1. MgCaC3 (space group Pmn21, #31): AM05 formation energy 0.1 eV/atom
2. YHBrI (space group P63mc, #186), 2D sheet, 1 layer: r2SCAN+D3(BJ) formation energy -1.7 eV/atom